Q: What does r2SCANh give for ordered Mg0.25Hg0.75Te (No. 215)?
A: The calculated band gap is 0.81 eV.

In the lab, SrCu2O2 (I41/amd) shows a band gap of 3.3 eV (298 K).
Task: estimate the DFT-HSE06 result for the strontium copper oxide SrCu2O2 (No. 71).
Answer: calculated band gap 2.57 eV

Q: What does DFT-r2SCAN give for TlSbF6 (R-3)?
A: The calculated band gap is 4.97 eV.

Q: What does r2SCAN+rVV10 give for BaBi4Te4 (P-3m1)?
A: The calculated band gap is 0.00 eV.